Computed values

Cu2Al (space group Cmcm) / r2SCAN meta-GGA / density of states within about 0.2 eV of the Fermi level 0.260 states/eV per atom